rev-vdW-DF2 run on surface decomposition of SiCl3CH3* to SiCl2CH3* + Cl* on the Si termination of CoSi2(111) finished: TS Si···Cl distance (bond cleavage) = 2.33 Å, absolute value of the transition-state imaginary frequency, frozen slab = 115 cm-1, net Bader charge on the adsorbate in the activated complex = -0.18 e, zero-point vibrational energy correction to the forward reaction barrier = -0.02 eV
a mean-field microkinetic model on r²SCAN+rVV10//rev-vdW-DF2 (worse than guessing on published processes) run on thermal ALD of Ru on Ru(0001) from Ru(C6H6)(chd), then O2, then H2, doses: 10 Pa for 2 s then 100 Pa for 10 s then 100 Pa for 10 s, with 5 s purges, chd: 1,3-cyclohexadiene (remark: this model missed its lab check; depends on steps whose barriers are unknown; the model has no sink for the precursor's carbon, so any that stays limits growth; no growth of Ru, with solid RuO2 favoured; that may be false, as this functional puts deposition too far uphill) finished: net Ru atom uptake per ALD cycle at 100 °C = 0.00 atoms/nm²
r²SCAN+rVV10 run on SiO2 in the amorphous state, reaction Si-O + CH3OH → Si-OCH3 + H-O of one molecule with one Si-O bond, for one representative 1.63 Å Si–O bond, attacked Si coordinated by 4 O, leaving O by 2 Si, Si–O–Si angle 126° (remark: barely checked against measurements; a learned potential made the glass; probably about 0.2 eV too low, to judge by coupled cluster on molecules; the highest of 2 saddles) finished: transition-state energy relative to the gas-phase molecule and pristine glass = 1.28 eV, E_act with respect to the molecule's most favorable state next to the bond = 1.20 eV
ωB97M-V//ωB97X-D3(BJ) run on gas-phase dissociative ionization e⁻ + Ta(NtBu)H → Ta(NtBu) + H⁺ + 2 e⁻ (remark: not checked against measurements; a ground state's spin is unsure; spin-contaminated; lacks the spin-orbit correction) finished: reaction threshold energy from thermochemistry at 0 K = 16.12 eV
PBEsol run on Σ41 (540)[001] symmetric tilt grain boundary in fcc Ir (remark: the same calculation in r2SCAN missed its lab check) finished: excess energy of the grain boundary per unit area = 1.714 J m-2
ωB97X-D3(BJ) run on gaseous GaMe2(vinyl)⁻, doublet, anion of: dimethyl(vinyl)gallium (remark: the ion is at best metastable) finished: charge on the Ga atom from Hirshfeld population analysis (HPA) = 0.07 e, net charge on each methyl ligand from Hirshfeld population analysis = -0.33 e, Hirshfeld group charge q(CH=CH₂) = -0.41 e, unpaired spin population on gallium from Hirshfeld analysis = 0.70, Hirshfeld spin density on each methyl ligand = 0.08, vinyl ligand spin population (Hirshfeld analysis) = 0.13
binary-encounter-Bethe (BEB) theory on Hartree-Fock orbitals with an ωB97M-V threshold run on gaseous Ge(OH)(OiPr), name: hydroxo(isopropoxo)germanium (remark: not checked against measurements) finished: Maxwell-averaged electron ionisation rate coefficient ⟨σv⟩ at T_e = 2 eV = 2.3e-16 m³/s, Maxwell-averaged electron ionisation rate coefficient ⟨σv⟩ at T_e = 3 eV = 2.1e-15 m³/s, Maxwell-averaged electron ionisation rate coefficient ⟨σv⟩ at T_e = 5 eV = 1.5e-14 m³/s, Maxwell-averaged electron ionisation rate coefficient ⟨σv⟩ at T_e = 10 eV = 8.6e-14 m³/s
r²SCAN+rVV10 run on H-covered Si(001)-2×1, with one Sn atom just under the site, reaction H* + H* → H2(g) (recombinative desorption) at neighbouring atoms of two dimers in one row (Si-H and Si-H), lateral cell area of 2.36 nm² (remark: this method missed its lab check on barriers) finished: forward reaction barrier, E_a,fwd = 2.31 eV, activation energy of the reverse reaction starting from the adsorbed products = 0.02 eV, overall energy barrier including desorption (largest rise from any state to a later one) = 2.32 eV
r2SCAN run on nitrogen at the Σ5 (310)[001] symmetric tilt grain boundary in fcc copper, Γ = 1/0.81 atoms/nm² (remark: only its sign was checked against measurements) finished: change in Griffith work of interfacial separation per solute atom (Rice-Wang, negative if embrittling), solute at the energetically preferred site on either fracture surface = -0.51 eV, change in ideal work of separation per area, solute in its most stable free-surface site on either side = -0.10 J m-2
r²SCAN-D4//ωB97X-D3(BJ) run on gas-phase dissociative electron attachment e⁻ + HfF(NMe2)3 → HfF(NMe2)2⁻ + NMe2 (remark: not checked against measurements) finished: reaction threshold energy from thermochemistry at 0 K = 3.59 eV
LAK on r²SCAN geometries run on gallium zinc oxide (amorphous, 5 Ga per 1 Zn), O atom (bonded to 3 Ga at 1.86 to 1.93 Å) (the highest in coupling of 3 such), pristine, quenched model 1 (remark: such values missed their lab check; a learned potential made the glass) finished: ¹⁷O C_Q = 6.16 MHz
r²SCAN+rVV10 run on O2/monoclinic HfO2(001) adsorption system, bare surface, non-dissociative adsorption, θ = 0.95 nm⁻² (remark: the surface is metastable, as it has a lower form) finished: minimum O-Hf distance between adsorbate O and surface Hf = 2.15 Å, shortest O(ads)–O(surf) bond = 1.46 Å, largest-magnitude change in O-O bond length on adsorption (signed) = 0.225 Å